DFT results

lonsdaleite (C) (P63/mmc)
functional: GW (G0W0@PBE)
calculated energy gap: 4.60 eV
expt.: C (phase not stated): band gap 5.47 eV (indirect)

CaBe2Ge2-type ThNi2P2, (100) biaxial strain, ε = +2.25%
functional: r2SCAN
calculated energy gap: 0.00 eV

Ga5InN6 (Cm)
functional: WC
calculated energy gap: 1.22 eV

TaNb3As2P2 (Pmm2, orthorhombic)
functional: MS2
calculated energy gap: 0.00 eV

ordered In0.5Al1.5O3 (R3, rhombohedral), +3% equibiaxial strain in (11-20), other strain components zero
functional: HSE06@PBE
calculated energy gap: 4.95 eV

monoclinic indium orthovanadate (C2/m, monoclinic)
functional: PBE0
calculated energy gap: 5.21 eV

K2Ca2AsBi (P4mm)
functional: PBE
calculated energy gap: 0.94 eV

WMoO2S2 (P-6m2, hexagonal), (0001) biaxial strain, ε = +1%
functional: PBE
calculated energy gap: 0.00 eV

ordered In0.5Al0.5Bi (P3m1, trigonal), at the lattice parameters of InAlSb2
functional: HSE06
calculated energy gap: 0.00 eV

ScIn2GaO6 (R3)
functional: WC
calculated energy gap: 2.35 eV

GeBi4Te7 (P-3m1), +1% biaxial strain in the (0001) plane
functional: LDA (VWN)
calculated energy gap: 0.31 eV
expt.: unstrained GeBi4Te7 (P-3m1): band gap 0.21 eV (electrical resistivity)

NiCu7In4 (P-3m1, trigonal), at 12 gigapascals
functional: r2SCAN
calculated energy gap: 0.00 eV